Calculated properties

According to r²SCAN ΔSCF on r²SCAN+rVV10 geometries, an O atom (bonded to 3 Al of the surface) of reacted W(CO)6 (split into C6O5W (on Al) and O (on Al)) on clean Al(111) (coverage 0.91 per nm²) (remark: its lab check passed, but had no case like this; other products may be lower) has an EB(O 1s) (EF = 0, calibrated to one experimental line) of 530.99 eV. At the RPBE on r²SCAN geometries level, a Ta_i center in hexagonal tungsten monocarbide (WC) in P-6m2 (remark: not checked against measurements; it pushes an atom of W off its site) shows a dissolution energy of Ta, referenced to bulk Ta of 10.93 eV. At the ωB97M-V/SMD//B3LYP-D4 level, the aqueous cleavage of the Si-Si bond of SiH(OSiH3)(SiH3)-SiH3 (a cluster model of silicon's native oxide) by F⁻ with NH4⁺ (3 further explicit waters, etchant at 1 mol/L, its parts already together, associative path) (remark: this method missed its lab check) shows a ΔG(separated reactants → reactant complex) at 25 °C of 15.2 kJ mol⁻¹, a Gibbs free energy of the first intermediate (adduct) relative to the separated reactants at 25 °C of 27.1 kJ mol⁻¹, a Gibbs free energy of the second intermediate (bond cleaved, new group on the central atom) relative to the separated reactants at 25 °C of 60.2 kJ mol⁻¹, a Gibbs free energy of TS3 (2 H transfers) relative to the separated reactants at 25 °C of 73.1 kJ mol⁻¹ and a Gibbs free energy change from the separated reactants to the product complex at 25 °C of -75.0 kJ mol⁻¹. According to rev-vdW-DF2, the band of the C-C stretch of CH bonded to two C (mixed with the bend of CH bonded to two C; bend of CH bonded to two C and two Co; the 3rd highest in wavenumber of 4 such; one mode per cell) at the reacting site after the step aniline → NHPh* + H* (aniline dissociates at a bond to H) on clean Co(0001) (0.8 nm² cell) (remark: the product may have lower forms) has an avg. bond length (stretching bonds) of 1.437 angstrom. According to HSE06 ΔSCF, an O atom (bonded to 1 H at 0.97 Å and 2 Si at 1.77 to 1.80 Å; bonded to the added H; 0.9 Å into the amorphous SiO2 from the interface at the Si face (0001) of 4H-SiC) at interstitial H (charge +1; 1.4 Å into the amorphous SiO2 from the interface at the Si face (0001) of 4H-SiC) in a stack of nitrided SiO2 on the 4H-SiC{0001} faces (remark: atoms' shifts narrowly missed their lab check; one small model of the interface) has an O 1s core-level shift relative to the same atom in the defect-free structure of 3.70 eV. At the r²SCAN+rVV10 level, wurtzite GaN co-doped with Mg (25% of cation sites) and Sn (25% of cation sites) (stress-free, one quasi-random Ga24Mg12Sn12N48 cell, lowest unconstrained path found for polarization reversal in 48 formula units) (remark: not checked against measurements) shows an activation barrier for ferroelectric switching of 93.2 meV per formula unit. According to TASK, V_O defect in the interface region of HfO2 on Ge(001) (0.2 Å into the amorphous HfO2 from interface 2, the lower (001) face of Ge against HfO2, at a site bonded to 2 Ge + 1 Hf) (remark: one site in one model; one charge is only metastable; includes a wider rearrangement of the stack; a lower structure may be missing; the same calculation in HSE06 missed its lab check) has an E(+2/0) − EV, with EV of Ge of -0.73 eV. At the rev-vdW-DF2 on r²SCAN+rVV10 geometries level, one Mn adatom on freestanding perfect 1H-WSe2 monolayer with the in-plane lattice expanded by 2% biaxially (remark: the same calculation in r2SCAN+rVV10 missed its lab check) shows an adsorption energy at the most stable site, relative to the isolated atom (positive = bound) of 1.16 eV and a penetration transition-state energy vs. free atom of 0.29 eV. At the r²SCAN + T-matrix and Boltzmann transport level, a Si_Zn center in rhombohedral IGZO (ZnInGaO4) in R3m (ordered model, charge +2, no free-carrier scattering, 1e20 defects/cm³) (remark: this method missed its lab check on dopants that give free carriers; the defect's scattering is probably a little low; the real, disordered material conducts heat much less well) shows a c-axis lattice thermal conductivity κL at 300 K of 12.9 W/mK. At the HSE06 on r²SCAN geometries level, an In atom (neighbours O at 2.13, 2.17, 2.17, 2.18 and 2.26 Å; H at 2.13 Å; nearest metal In at 2.92 Å; 2.03 Å from the defect) at an O vacancy holding one H (charge 0; as H on metal; the missing O was bonded to 3 In; nearest metals In at 2.0 Å, In at 2.0 Å, In at 2.3 Å, Zn at 2.8 Å and Zn at 3.0 Å) in In-Ga-Zn oxide (amorphous, 4:2:3 metal atomic ratio) (remark: a learned potential made the glass; it may ionize in a larger cell; this form is never the stable one in HSE06) shows an atomic s spin population ρs in the PAW sphere of 0.006 electrons, a p contribution to the atom's net spin in its projector augmented-wave (PAW) sphere of 0.007 electrons and a spin-up minus spin-down d occupation in the atom's PAW sphere of 0.004 electrons. According to r²SCAN + harmonic transition-state theory, diffusion of interstitial Cl in hexagonal zirconium boride (ZrB2) in P6/mmm (in the slowest direction, within the (001) plane) (remark: not checked against measurements; most of the impurity would be trapped at vacancies, so a measured diffusivity would be lower) has a common logarithm of the diffusion constant in m² s⁻¹ at 100 °C of -22.4, a common logarithm of the diffusion constant in m² s⁻¹ at 400 °C of -15.5, a common logarithm of the diffusion constant in m² s⁻¹ at 800 °C of -12.3, an effective activation energy of diffusivity, −kB d(ln D)/d(1/T), at 400 °C of 1.15 eV and a log₁₀[D₀/(m² s⁻¹)] at 400 °C of -7.0. At the PBEsol on HSE06 geometries level, a nearest-neighbor Ta_Hf–Sr_Hf pair in ordered Hf0.5Zr0.5O2 in Pc (polar orthorhombic phase, Hf and Zr in alternate (001) planes, charge -2, spin 1/2, about C1 symmetry, nucleus: O with 1 Ta at 2.13 Å, 2 Zr at 2.17 to 2.20 Å and 1 Hf at 2.24 Å, 2.13 Å from the atom with the most spin) shows a ¹⁷O Fermi contact term of 1.23 MHz, an electron–nuclear dipolar coupling constant T for ¹⁷O (A∥ = A_iso + 2T) of -3.55 MHz, a ¹⁷O NQCC of 0.93 MHz and an integrated spin magnetization in the atom's Voronoi volume of 0.041 electrons. At the PBEsol ΔSCF on r²SCAN geometries level, a nearest-neighbor V_Ga–Zr_Ga pair in monoclinic gallium sesquioxide (charge -2, on the Ga site with 4 O at 1.84 to 1.87 Å, atom: Zr with 6 O at 2.05 to 2.09 Å, part of the defect) (remark: such values missed their lab check, which had only other elements) shows a Zr 3d core-level shift with respect to Zr_Ga in the +1 charge state of -1.67 eV. At the LAK on r²SCAN geometries level, MgZnO2 (Pmc2₁) containing 6.6×10²⁰ cm⁻³ Hf dopants on Mg sites (Hf occupancy of 3.12% of the Mg sites) (ordered alloy, periodic array of neutral dopants, at the undoped r2SCAN lattice, no spin-orbit coupling) (remark: the same calculation in HSE06 missed its lab check) shows an electron optical effective mass along a from the rigid bands of the pristine host at equal carrier density of 0.496 mₑ, an optical (conductivity) effective mass of electrons in the b direction (undoped host, RBA, same carrier density) of 0.514 mₑ and a conductivity effective mass along c (pristine host, rigid-band model, same electron density) of 0.505 mₑ. At the PBEsol on HSE06 geometries level, a nearest-neighbor Cu_i–Sn_Hf pair in monoclinic hafnium(IV) oxide in P2_1/c (charge 0, spin 1/2, about C1 symmetry, nucleus: Sn with 5 O at 2.03 to 2.21 Å and 1 Cu at 2.45 Å, part of the defect and with the most spin) (remark: this charge is never the stable one; the isotropic part lacks core polarization) shows a ¹¹⁹Sn isotropic hyperfine parameter of -17956 MHz and an anisotropic ¹¹⁹Sn hyperfine coupling constant b (A∥ = a + 2b) of -93.1 MHz. According to RPBE at r²SCAN's lattice, a Li_Zn center in zinc monoselenide (ZnSe) (charge -1, Td symmetry) has an average Li–Se bond length (4 bonds of the defect Li, 64-site supercell, single k-point) of 2.430 angstrom. According to PBEsol, zinc-blende-type AlN alloyed with Be and Si at cation fractions of 16.7% and 16.7%, respectively (stress-free, one quasi-random Al32Be8Si8N48 cell) (remark: not checked against measurements) has an a-axis lattice parameter of 4.279 angstrom. According to r²SCAN ΔSCF on r²SCAN+rVV10 geometries, a B atom (in BCl; bonded to Cl, and to 4 Ta of the surface) of reacted BCl3 (split into BCl (on Ta) and 2 × Cl (on Ta)) on clean Ta(110) (coverage 0.81 per nm²) (remark: its lab check passed, but had no case like this; other products may be lower) has an EB(B 1s) (EF = 0, calibrated to one experimental line) of 188.00 eV. At the r²SCAN level, a single interstitial Ti atom in a-SiO2 (charge +2, Fermi level at mid-gap, mean over cells' lowest sites) (remark: not checked against measurements; a learned potential made the glass) shows a dissolution energy relative to bulk Ti of 1.54 eV and a solution energy referenced to the isolated Ti atom of -3.10 eV. At the ωB97X-D3(BJ) level, the gas-phase ligand-exchange reaction RuCl4 + GeH4 → RuHCl3 + GeH3Cl (remark: a ground state's spin is unsure) shows a first reactant's reacting Ru–Cl bond length of 2.16 angstrom, a MBO of the reacting Ru–Cl bond in reactant 1 of 1.10 and a q_Hirshfeld(Ru) in the first reactant of 0.51 e. According to PBEsol on r²SCAN geometries, one impact of a neutral 75 eV Ar atom on MoS2 in the monolayer limit (incident along the normal, aimed at a point 0.1 Å from the highest atom, which is S, on a line that passes 0.10 Å from S at the top and 1.73 Å from Mo 1.6 Å below the top, slab at 0 K, at the moment of the greatest force on the projectile) (remark: not checked against measurements; one trajectory, not a mean) has a P.E. w.r.t. the resting slab and a non-interacting projectile of 33.49 eV. According to PBEsol, the band of the skeletal bend at C bonded to O and W (mixed with the skeletal bend at W bonded to five C and four Ru; the higher in wavenumber of 2 such; 5 modes per cell) at the reacting site before the step W(CO)5* → W(CO)4* + CO* (earlier: W(CO)6 dissociates at its bond to CO) on bare Ru(0001) (1.0 nm² cell) (remark: such values missed their lab check in r2SCAN+rVV10) has a harmonic band position averaged over modes with intensities as weights of 498 cm^-1. At the r²SCAN on HSE06 geometries level, Tc on Zr's site in monoclinic ZrO2 in P21/c (charge -1, spin 1, about C1 symmetry, nucleus: O with 2 Zr at 2.04 to 2.13 Å and 1 Tc at 2.10 Å, 2.1 Å from the atom with the most spin) (remark: in a test radical the isotropic part was over 25% off the all-electron value) shows a ¹⁷O Fermi contact term of -0.34 MHz and an electron–nuclear dipolar coupling constant T for ¹⁷O (A∥ = A_iso + 2T) of -2.32 MHz. At the r²SCAN ΔSCF level, an O atom (neighbours Ga at 1.82 Å (which has 4 O), Ga at 1.95 Å (5 O), Ga at 1.96 Å (4 O); 3.38 Å from the defect) at an O vacancy holding one H (charge -1; as H on metal; the missing O was bonded to 2 Ga and 1 Zn; nearest metals Ga at 1.6 Å, Ga at 1.6 Å, Zn at 2.3 Å, Ga at 2.9 Å and Ga at 3.1 Å) in a-Ga-Zn-O (cation ratio Ga:Zn = 5:1) (remark: not checked against measurements; a learned potential made the glass; metals trap two of the electrons; without the cell's charged background, about 0.2 eV higher per unit of positive charge) shows an EB(O 1s) − ⟨EB(O 1s, defect-free film)⟩ of -0.10 eV.